Simulation summary

Q: What does r2SCAN give for LuCoZnGa4 [P4/mmm]?
A: The degree of current spin polarization (negative when minority-spin dominated) is 0.0 %.

Task: estimate the r2SCAN result for hexagonal Zr₅BeIn₃ intermetallic [#193].
Answer: degree of current spin polarization (negative when minority-spin dominated) 0.0 %